First-principles data

* MgAl2 in P-3m1, neutral Al-on-Mg antisite, 27-atom cell: LDA (remark: doubtful) density of states within about 0.4 eV of the Fermi level 0.372 states/eV per atom